Within DFT-r2SCAN, $\mathrm{Sn_{Ge}}^{0}$ in ordered Si$_{0.5}$Ge$_{0.25}$Sn$_{0.25}$ (P3m1) (pure-element reservoirs, 36-atom supercell) is found to have a formation enthalpy of 0.13 eV. Within DFT-r2SCAN, $\mathrm{V_{Sc}}^{0}$ (site 1 of 2) in GaInSc$_2$O$_6$ (R3) (pure-element reservoirs, 40-atom supercell) is found to have a formation enthalpy of 14.06 eV. $\mathrm{V_{In}}^{0}$ in AlInSc$_2$N$_4$ (Pmmm) (pure-element reservoirs, 32-atom supercell) was studied in PET-MAD-S 1.6 (machine-learned potential), where its formation enthalpy equals 4.06 eV. $\mathrm{V_{Al}}^{0}$ (site 3 of 3) in Al$_5$LiO$_8$ (Pmna) (pure-element reservoirs, 28-atom supercell) was studied in SevenNet-0 (machine-learned potential), where its formation enthalpy equals 11.51 eV.